DFT results

monoclinic SrLaBi2S6 (space group P21/c); r2SCAN+rVV10; conduction-band density-of-states effective mass: 1.7 m0; effective density of states at the conduction band edge at 300 K: 5.6e+19 cm⁻³; spacing of the two lowest CBs: 0.00 eV; effective mass of a hole (m*_h): 1.2 m0; m_h* (DOS): 2.2 m0; N_V (300 K): 8e+19 cm⁻³
BCl3 (space group P63/m); r2SCAN+rVV10; conduction-band density-of-states effective mass: 3.0 m0; effective density of states at the conduction band edge at 300 K: 1.3e+20 cm⁻³; spacing of the two lowest CBs: 0.22 eV; effective mass of a hole (m*_h): 3.8 m0; m_h* (DOS): 15 m0; N_V (300 K): 1.4e+21 cm⁻³
triclinic CaBiVO5 (space group P-1); r2SCAN meta-GGA; conduction-band density-of-states effective mass: 6.7 m0; effective density of states at the conduction band edge at 300 K: 4.4e+20 cm⁻³; spacing of the two lowest CBs: 0.19 eV; effective mass of a hole (m*_h): 2.8 m0; m_h* (DOS): 5.1 m0; N_V (300 K): 2.9e+20 cm⁻³
trigonal Ba3MgU2O9 (space group P-3m1); r2SCAN+U; conduction-band density-of-states effective mass: 8.1 m0; effective density of states at the conduction band edge at 300 K: 5.8e+20 cm⁻³; spacing of the two lowest conduction bands in the spin channel of the CBM: 0.00 eV; m_h* (DOS): 32 m0; N_V (300 K): 4.5e+21 cm⁻³; splitting between the top valence band and the next same-spin band: 1.02 eV
monoclinic Rb3Tb2HoTe6 (space group C2/m); r2SCAN+rVV10; conduction-band density-of-states effective mass: 1.3 m0; effective density of states at the conduction band edge at 300 K: 3.8e+19 cm⁻³; spacing of the two lowest CBs: 0.23 eV; effective mass of a hole (m*_h): 0.52 m0; m_h* (DOS): 1.0 m0; N_V (300 K): 2.7e+19 cm⁻³
monoclinic Rb2GeS3 (space group C2/m); r2SCAN+rVV10; conduction-band density-of-states effective mass: 1.3 m0; effective density of states at the conduction band edge at 300 K: 3.5e+19 cm⁻³; spacing of the two lowest CBs: 0.68 eV; effective mass of a hole (m*_h): 3.1 m0; m_h* (DOS): 3.0 m0; N_V (300 K): 1.3e+20 cm⁻³
monoclinic NiTi2O5 (space group C2/c); r2SCAN+U; conduction-band density-of-states effective mass: 5.0 m0; effective density of states at the conduction band edge at 300 K: 2.8e+20 cm⁻³; spacing of the two lowest conduction bands in the spin channel of the CBM: 0.00 eV; effective mass of a hole (m*_h): 7.8 m0; m_h* (DOS): 17 m0; N_V (300 K): 1.7e+21 cm⁻³
monoclinic KAg2SnF8 (space group P2/m); r2SCAN meta-GGA; conduction-band density-of-states effective mass: 21 m0; effective density of states at the conduction band edge at 300 K: 2.4e+21 cm⁻³; spacing of the two lowest conduction bands in the spin channel of the CBM: 2.16 eV; effective mass of a hole (m*_h): 21 m0; m_h* (DOS): 16 m0; N_V (300 K): 1.6e+21 cm⁻³
cubic Cs2CaCdCl6 (space group Fm-3m); r2SCAN+rVV10; conduction-band density-of-states effective mass: 0.45 m0; effective density of states at the conduction band edge at 300 K: 7.5e+18 cm⁻³; spacing of the two lowest CBs: 1.75 eV; effective mass of a hole (m*_h): 2.4 m0; m_h* (DOS): 9.0 m0; N_V (300 K): 6.8e+20 cm⁻³
NaNd2CuS4 (space group Cmcm); r2SCAN meta-GGA; conduction-band density-of-states effective mass: 1.0 m0; effective density of states at the conduction band edge at 300 K: 2.6e+19 cm⁻³; spacing of the two lowest CBs: 0.00 eV; effective mass of a hole (m*_h): 1.1 m0; m_h* (DOS): 1.8 m0; N_V (300 K): 6.2e+19 cm⁻³
InCrSn2Cl8 (space group P-1); r2SCAN+U+rVV10; conduction-band density-of-states effective mass: 2.8 m0; effective density of states at the conduction band edge at 300 K: 1.1e+20 cm⁻³; spacing of the two lowest conduction bands in the spin channel of the CBM: 0.08 eV; ΔE from CBM to opposite-spin CBM: 1.05 eV; effective mass of a hole (m*_h): 1.9 m0; m_h* (DOS): 6.2 m0
trigonal FrCm(SO4)2 (space group P-3); r2SCAN meta-GGA; conduction-band density-of-states effective mass: 27 m0; effective density of states at the conduction band edge at 300 K: 3.4e+21 cm⁻³; spacing of the two lowest conduction bands in the spin channel of the CBM: 0.15 eV; effective mass of a hole (m*_h): 11 m0; m_h* (DOS): 8.9 m0; N_V (300 K): 6.7e+20 cm⁻³
monoclinic NaPb2NpTe4 (space group P2/m); r2SCAN+rVV10; conduction-band density-of-states effective mass: 9.2 m0; effective density of states at the conduction band edge at 300 K: 7e+20 cm⁻³; spacing of the two lowest conduction bands in the spin channel of the CBM: 0.02 eV; effective mass of a hole (m*_h): 0.59 m0; m_h* (DOS): 0.96 m0; N_V (300 K): 2.4e+19 cm⁻³
rhombohedral NiSn(BO3)2 (space group R-3); r2SCAN+U; conduction-band density-of-states effective mass: 0.43 m0; effective density of states at the conduction band edge at 300 K: 7.1e+18 cm⁻³; spacing of the two lowest conduction bands in the spin channel of the CBM: 0.60 eV; ΔE from CBM to opposite-spin CBM: 0.08 eV; effective mass of a hole (m*_h): 1.8 m0; m_h* (DOS): 3.5 m0
triclinic CsNpSn2Br8 (space group P-1); r2SCAN+rVV10; conduction-band density-of-states effective mass: 13 m0; effective density of states at the conduction band edge at 300 K: 1.2e+21 cm⁻³; spacing of the two lowest conduction bands in the spin channel of the CBM: 0.04 eV; ΔE from CBM to opposite-spin CBM: 0.21 eV; effective mass of a hole (m*_h): 5.3 m0; m_h* (DOS): 6.5 m0
Rb5CoO2Se (space group P4/mmm); r2SCAN+rVV10; conduction-band density-of-states effective mass: 1.5 m0; effective density of states at the conduction band edge at 300 K: 4.8e+19 cm⁻³; spacing of the two lowest conduction bands in the spin channel of the CBM: 0.00 eV; effective mass of a hole (m*_h): 24 m0; m_h* (DOS): 11 m0; N_V (300 K): 9.3e+20 cm⁻³